Calculated properties

NiMnSe2 (space group P-3m1), at 300 K
functional: r2SCAN
a-axis lattice thermal conductivity of a single 100 nm grain: 3.1 W m⁻¹ K⁻¹
κ<sub>L</sub> along b in a single 100 nm grain: 3.1 W m⁻¹ K⁻¹
lattice contribution to the thermal conductivity along c within one grain of size 100 nm: 3.4 W m⁻¹ K⁻¹